At the HSE06 on r2SCAN geometries level, a Zn atom (bonded to 4 O; 3.29 Å from the defect) at interstitial H (charge -1; as H on metal; nearest metals In at 1.8 Å, Zn at 2.1 Å, In at 2.8 Å, Ga at 3.1 Å and Zn at 3.3 Å) in amorphous phase of InGaZnO$_4$ (270 K/ps quench) (remark: such values missed their lab check; a learned potential made the glass; usually not the lowest form at this charge; includes a lasting rearrangement of the glass) shows a zinc-67 quadrupolar coupling C_Q of 25.2 MHz.
According to r²SCAN, a Zn atom (bonded to 4 O; 3.68 Å from the defect) at an O vacancy holding two H (charge 0; as two H on metals; the missing O was bonded to 1 In and 3 Zn; nearest metals Zn at 1.9 Å, Zn at 2.1 Å, Zn at 2.3 Å, In at 2.6 Å and Zn at 3.1 Å) in amorphous In-Ga-Zn oxide (In:Ga:Zn = 1:1:4) (remark: such values missed their lab check; a learned potential made the glass; the sign means little, as η is near 1) has a zinc-67 quadrupolar coupling C_Q of -18.7 MHz and an EFG tensor asymmetry of 0.98.
At the r²SCAN level, a Zn atom (bonded to 4 O; 2.05 Å from the defect) at an O vacancy (charge 0; the missing O was bonded to 2 In, 1 Ga and 1 Zn; nearest metals Ga at 1.5 Å, In at 1.9 Å, Zn at 2.0 Å, In at 2.6 Å and Ga at 3.0 Å) in amorphous In-Ga-Zn oxide (In:Ga:Zn = 3:1:2) (remark: such values missed their lab check; a learned potential made the glass) shows a zinc-67 quadrupolar coupling C_Q of 28.1 MHz and an EFG tensor asymmetry of 0.59.
According to LAK on r2SCAN geometries, a Zn atom (bonded to 4 O; to 5 O without the defect; 2.01 Å from the defect) at an O vacancy (charge +2; the missing O was bonded to 1 Ga and 3 Zn; nearest metals Zn at 2.0 Å, Zn at 2.5 Å, Zn at 2.7 Å, Ga at 2.8 Å and Ga at 3.1 Å) in amorphous 1:3:6 indium-gallium-zinc oxide (remark: such values missed their lab check; a learned potential made the glass; includes a lasting rearrangement of the glass) has a zinc-67 quadrupolar coupling C_Q of -14.3 MHz.
At the r2SCAN with semicore states level, a Zn atom (bonded to 5 O at 1.93 to 2.21 Å) in amorphous In-Ga-Zn oxide (In:Ga:Zn = 2:1:1) (defect-free, quenched sample 5) (remark: such values missed their lab check; a learned potential made the glass) shows a zinc-67 quadrupolar coupling C_Q of -26.4 MHz.
At the r²SCAN level, a Zn atom (bonded to 4 O; 3.23 Å from the defect) at an O vacancy (charge +2; the missing O was bonded to 3 In and 1 Zn; nearest metals Zn at 1.7 Å, In at 2.6 Å, In at 2.7 Å, In at 2.8 Å and Zn at 3.2 Å) in amorphous In-Zn-O with In:Zn = 1:3 (remark: such values missed their lab check; a learned potential made the glass; includes a lasting rearrangement of the glass) shows a zinc-67 quadrupolar coupling C_Q of -17.3 MHz and an EFG tensor asymmetry of 0.39.
According to LAK on r2SCAN geometries, a Zn atom (bonded to 4 O; 2.45 Å from the defect) at interstitial H (charge +1; as a hydroxyl; nearest metals Zn at 2.4 Å, Zn at 2.6 Å, Zn at 2.6 Å, In at 2.7 Å and Zn at 2.8 Å) in amorphous In-Zn-O with In:Zn = 1:2 (remark: such values missed their lab check; a learned potential made the glass; the sign means little, as η is near 1) has a zinc-67 quadrupolar coupling C_Q of -21.7 MHz.
At the LAK on r2SCAN geometries level, a Zn atom (bonded to 5 O; 3.58 Å from the defect) at an O vacancy holding one H (charge +1; as H on metal; the missing O was bonded to 3 Ga; nearest metals Ga at 1.9 Å, Ga at 2.4 Å, Ga at 2.6 Å, Ga at 3.0 Å and Zn at 3.3 Å) in amorphous Ga-Zn-O with Ga:Zn = 2:1 (remark: such values missed their lab check; a learned potential made the glass; includes a lasting rearrangement of the glass) shows a zinc-67 quadrupolar coupling C_Q of 29.8 MHz.